crystal & symmetry & case & functional & remark & result \\
\hline
CdZr & P4/nmm & - & DFT-PBEsol & - & phonon-limited basal-plane resistivity at 300 K 22.90 μΩ cm; phonon resistivity ρ$_{ph}$ parallel to c at T = 300 K 28.95 μΩ cm; electron-phonon coupling strength λ 0.580; average distance an electron travels between collisions at 300 K 7.038 nm \\
Pb$_{5}$Ge$_{4}$Si$_{3}$ & P3m1 & in the Sn$_{5}$Ge$_{4}$Si$_{3}$ lattice & rev-vdW-DF2 & - & DOS near E$_{F}$ (about ±0.4 eV) 0.270 states/eV per atom \\
Ba$_{2}$LaAu & P4/mmm & - & DFT-PBEsol & - & ΔE$_{f}$ -0.21 eV atom⁻¹ \\
Li$_{2}$HgCl$_{3}$I & P1 & - & rev-vdW-DF2 & - & theoretical direct band gap 2.112 eV \\
ReAlSn & I4mm & - & PET-OMat-S (machine-learned potential) & - & elastic modulus C$_{44}$ 134.5 GPa; ν$_{H}$ 0.218; longitudinal sound velocity v$_{l}$ (polycrystalline) 5.207 km/s; transverse acoustic velocity v$_{T}$ in polycrystalline form 3.127 km/s; θ$_{D}$ from the mean sound velocity 402.4 K \\
InSbSe2 & P4/mmm & - & MACE-MPA-0 (machine-learned potential) & without LO-TO splitting & maximum zone-center phonon frequency (no LO-TO splitting) 115 cm⁻¹ \\
CoSnSb & F$\bar{4}$3m & - & N12 & - & lowest optical phonon frequency at Γ (imaginary shown as negative) 160.6 cm⁻¹ \\
Li2PtH6 & Fm-3m & +2.4% biaxial strain in the (001) plane & mBJ & - & theoretical bandgap energy 4.06 eV \\
Ti$_{4}$AuC$_{2}$Sb & P$\bar{6}$m2 & - & PET-OMat-S (machine-learned potential) & - & Hill shear modulus 63.82 GPa; polycrystalline Young's modulus (Hill) 166.2 GPa; elastic modulus C$_{11}$ 228.3 GPa; elastic modulus C$_{12}$ 94.86 GPa; elastic modulus C$_{13}$ 95.61 GPa; elastic modulus C$_{33}$ 233.5 GPa \\
ZrRhBi & F$\bar{4}$3m & -2% biaxial strain parallel to (001) & DFT-PBEsol & - & cell volume per atom 21.0 A^3/atom \\
ScRhAu$_{2}$ & P4/mmm & - & BEEF-vdW & doubtful & Fermi-surface average of v$_{F}$ 4.777 10⁵ m/s \\
BaCdPH & P6$_{3}$mc & - & DFT-PBEsol & - & ΔE$_{f}$ -0.66 eV atom⁻¹ \\
SnGeO$_{4}$ & Cmmm & +3% biaxial strain parallel to (001) & DFT (r2SCAN) & - & E$_{strain}$ 19.58 meV per atom; average in-plane stress (tensile positive) 9.597 GPa \\
NiPt$_{3}$Co$_{4}$ & C222 & - & optPBE-vdW & - & theoretical bandgap energy 0.00 eV \\
RbNaMgO2 & C2/c & at 20 GPa & hybrid DFT (HSE06) & - & theoretical bandgap energy 5.68 eV \\
BaSrI$_{2}$Br$_{2}$ & Pmn2$_{1}$ & - & DFT (r2SCAN) & - & ΔE$_{f}$ -2.41 eV atom⁻¹ \\